Compound, System, Theory, Remark, Result
"hydroxylated m-ZrO₂(1̄11), OH_br density = 4.5 nm⁻² (br = bridging)", "reaction O-H* + ZrCp(NMe2)3 → O-Zr(NMe2)3* + CpH (first ligand exchange), surface cell area 1.33 nm²", RPBE//r²SCAN+rVV10, r2SCAN+rVV10 missed its lab check on barriers; a higher saddle may lie on the way; the saddle covers only a later part of the step, "ΔE‡ (from the start of the path) 0.12 eV; apparent barrier referenced to separated reactants 1.09 eV; reverse barrier from the adsorbed products 1.00 eV; overall activation energy, largest rise from any state to a later one, with desorption included 1.26 eV"
Nb(110) whose terrace holds 7.3 F atoms per nm², "etch step *NbOF + *F → NbOF2(g) (the Nb is an adatom, and takes F from the terrace), surface unit cell of 1.23 nm²", rev-vdW-DF2//r²SCAN+rVV10, not checked against measurements, activation energy 0.78 eV; reverse barrier from the adsorbed products 0.38 eV
Mo(110) whose terrace holds 3.6 F atoms per nm², "etch step *MoOF3 + *F → MoOF4(g) (the Mo is an adatom, and takes F from the terrace), surface unit cell of 1.12 nm²", rev-vdW-DF2//r²SCAN+rVV10, not checked against measurements; a lower path may exist; other bonds change too; the saddle may be that of another motion, "activation energy 1.23 eV; reverse barrier from the adsorbed products 0.99 eV; overall energy barrier, desorption included (largest energy rise from any state to any later state) 4.12 eV"
(0001) face of alpha-quartz SiO₂ bearing 9.7 fluorine atoms per square nanometer, "etch step (*O)SiF3 + HCl(g) → *OH + SiClF3(g) (HCl breaking the last Si-O back bond; once the site has reacted with 1 HF), 1.44 nm² supercell", RPBE//r²SCAN+rVV10, r2SCAN+rVV10 missed its lab check on barriers; a higher saddle may lie on the way, "barrier height ΔE‡ above the adsorbed pre-reaction complex 2.09 eV; ΔE‡ measured from the separated reactants 2.17 eV; reverse barrier from the adsorbed products 2.21 eV; overall activation energy (maximum energy rise from any state to any later state, desorption included) 2.17 eV"
hydrogen-terminated silicon (111) with one Si-H bond per top-layer atom, "etch step (*Si)GeH2F + HF(g) + H2O(g) → *SiH + GeH2F2(g) + H2O(g) (HF breaking the last Ge-Si back bond, with H2O as the proton's relay), 1.15 nm² supercell", HSE06-D3(BJ)//r²SCAN+rVV10 with a CCSD(T) cluster correction, r2SCAN+rVV10 missed its lab check on barriers, barrier height ΔE‡ above the adsorbed pre-reaction complex 2.39 eV; ΔE‡ measured from the separated reactants 1.57 eV; reverse barrier from the adsorbed products 2.13 eV
a-HfO₂ with an OH site density of 6.7 sites/nm², "reaction O-H* + Ru(EtCp)2 → O-Ru(EtCp)* + EtCpH (Ru(EtCp)2 = bis(ethylcyclopentadienyl)ruthenium) at a full inhibitor layer of acetylacetone (enol) (bound by Hacac + OH* → C5H7O2* + H2O; 3.3 per nm²), 1.19 nm² surface unit cell", optB88-vdW//r²SCAN+rVV10, "not checked against measurements; a higher saddle may lie on the way; a surface atom is drawn up, over an unknown barrier; an unconfirmed saddle; crowded by its periodic images; one patch of a glass that a learned potential made", barrier height measured from the adsorbed state 4.03 eV
porous low-k organosilicate glass (SiCOH) with two methyl groups per three Si atoms (simulated as Si₂₇C₁₈O₄₅H₅₄), "reaction Si-CH3 + HF → Si-F + CH4 of one molecule with one Si-CH3 bond, reaction at the bond whose TS lies lowest of those examined", r²SCAN+rVV10, "barely checked against measurements; the glass is a bond-switching model; probably about 0.2 eV too low, to judge by coupled cluster on molecules", transition-state energy above the molecule's lowest state beside the bond 1.71 eV
"amorphous WO₃ with an OH density of 4.1 nm⁻², as a model of native W oxide", "reaction Ru(acac)2(CO)2 → Ru(acac)(CO)2* + acac* (Ru(acac)2(CO)2 = bis(acetylacetonato)dicarbonylruthenium), 1.46 nm² surface unit cell", HSE06-D3(BJ)//r²SCAN+rVV10, r2SCAN+rVV10 missed its lab check on barriers; one patch of a glass that a learned potential made, barrier height measured from the adsorbed state 2.19 eV; transition-state energy referenced to the reactants at infinite separation 0.93 eV
"NH₂/NH-terminated β-Si₃N₄(0001) (6.0 NH₂/nm², 6.0 NH/nm²)", "etch step (*N)HfF3 + H2O(g) → *NH + HfF3(OH)(g) (H2O breaking the last Hf-N back bond; once the site has reacted with 2 HF; Hf in place of the reacting Si atom; the site also has a dative bond to *NH2), 1.50 nm² supercell", rev-vdW-DF2//r²SCAN+rVV10, r2SCAN+rVV10 missed its lab check on barriers, "barrier height ΔE‡ above the adsorbed pre-reaction complex 0.59 eV; ΔE‡ measured from the separated reactants 0.15 eV; reverse barrier from the adsorbed products 0.93 eV; overall activation energy (maximum energy rise from any state to any later state, desorption included) 1.59 eV"
clean tungsten (110) surface, "reaction Si(nBu)(OH)3 → C4H11O3Si* + H* (by C-H scission; Si(nBu)(OH)3 = butyltrihydroxysilane), 1.13 nm² surface unit cell", r²SCAN+rVV10, this method missed its lab check on barriers; crowded by its periodic images; the adsorbed molecule has a nearly broken bond, barrier height measured from the adsorbed state 0.84 eV
HfF₄ (100), "ligand transfer F* + Hhfac → hfac* + HF, which hands hfac to a top Hf atom (originally bonded to 6 F), surface unit cell of 1.52 nm²", ωB97M-V//r²SCAN+rVV10, r2SCAN+rVV10 missed its lab check on barriers, "barrier height measured from the adsorbed state 0.60 eV; energy of the TS referenced to the separated reactants -0.95 eV; reverse barrier from the adsorbed products 0.42 eV; overall energy barrier, desorption included (largest energy rise from any state to any later state) 0.75 eV"
bare (110) surface of rutile TiO₂, "ligand transfer O* + CCl4 → O-CCl3* + Cl*, which hands Cl to a top Ti atom (originally bonded to 5 O), surface unit cell of 1.15 nm²", r²SCAN+rVV10, not checked against measurements; sensitive to the slab's thickness; the saddle may be that of another motion, "barrier height measured from the adsorbed state 1.15 eV; energy of the TS referenced to the separated reactants 0.42 eV; maximum energy climb along the reaction path, from any state to a later one 1.15 eV"
"Ge(100)-(2×1), with one H on each dimer atom", "reaction Ge-H* + MoO2Cl2 → Ge-MoO2Cl* + HCl (ligand exchange on a hydrogen-ended surface), 1.28 nm² cell", HSE06-D3(BJ)//r²SCAN+rVV10 with a ωB97M-V cluster correction, not checked against measurements, "ΔE‡ (from the adsorbed state) 1.30 eV; apparent barrier referenced to separated reactants 0.67 eV; reverse barrier from the adsorbed products 0.74 eV; overall activation energy, largest rise from any state to a later one, with desorption included 1.30 eV"
"4H-SiC(0001), with one H on each top Si atom", "etch step (*C)3SiH + HCl(g) → (*C)3SiCl + H2(g) (HCl replacing H), 0.98 nm² cell", HSE06-D3(BJ)//r²SCAN+rVV10, r2SCAN+rVV10 missed its lab check on barriers; on the hexagonally stacked one of this polytype's two terraces, "barrier height ΔE‡ above the adsorbed pre-reaction complex 1.73 eV; ΔE‡ measured from the separated reactants 1.56 eV; reverse barrier from the adsorbed products 2.57 eV; overall activation energy (maximum energy rise from any state to any later state, desorption included) 1.73 eV"
clean copper (111) surface, "reaction BuPO3H2 → C4H10O3P* + H* (by C-H scission; BuPO3H2 = butylphosphonic acid), 1.48 nm² surface unit cell", rev-vdW-DF2//r²SCAN+rVV10, r2SCAN+rVV10 missed its lab check on barriers, barrier height measured from the adsorbed state 1.62 eV; transition-state energy referenced to the reactants at infinite separation 0.59 eV
amorphous MoO3 with 4.1 OH per nm² (a model of molybdenum's native oxide), "reaction O-H* + Hf(NO3)4 → O-Hf(NO3)3* + HNO3, 1.46 nm² cell", rev-vdW-DF2//r²SCAN+rVV10, r2SCAN+rVV10 missed its lab check on barriers; one patch of a glass that a learned potential made, barrier height measured from the adsorbed state 0.44 eV; transition-state energy referenced to the reactants at infinite separation -0.53 eV